Computed values

the aqueous cleavage of the Si-N bond of SiF3-NH2 (a cluster model of silicon nitride) by HF, 3 further explicit waters, etchant at 1 mol/L, associative path | PBE0-D3(BJ)/SMD//B3LYP-D4 (remark: this method missed its lab check; the change with temperature is unreliable; ωB97M-V's Si-N barriers are far below those from measured etch rates) | log10 of the Eyring rate constant per bond (s⁻¹) at 80 °C and 1 M etchant: 2.3
aqueous reaction between the HF2⁻ anion and Si(OH)3-CH2SiH3 (a cluster analogue of SiC or SiCO) that breaks the Si–C linkage, plus 2 explicit H2O, etchant conc. 1 M, proceeding associatively | DLPNO-CCSD(T)/CBS//B3LYP-D4 plus ωB97M-V/SMD solvation (remark: this method missed its lab check; the change with temperature is unreliable) | log10 of the Eyring rate constant per bond (s⁻¹) at 80 °C and 1 M etchant: -10.2
water-induced Ge–Sn bond scission in aqueous GeH2(OH)-SnH3 (a molecular model of GeSn), direct mechanism in pure water, no adduct, 3 extra explicit H2O | ωB97M-V/C-PCM//B3LYP-D4 (remark: this method missed its lab check; the change with temperature is unreliable) | log10 of the reaction rate per bond in 1/s from the Eyring equation for pure water at 80 °C: -6.8 | log10 of the reaction rate per bond in 1/s from the Eyring equation for pure water at 160 °C: -4.7
wet chemical oxidation of the Si-Si bond of Si(OH)3-SiH3 (Si cluster model) with aqueous Cl2, one-step oxidation pathway at c_etchant = 1 M, model with 3 additional explicit H₂O | r2SCAN-D4/SMD//B3LYP-D4 (remark: this method missed its lab check; the change with temperature is unreliable) | log10 of the Eyring rate constant per bond (s⁻¹) at 80 °C and 1 M etchant: 4.7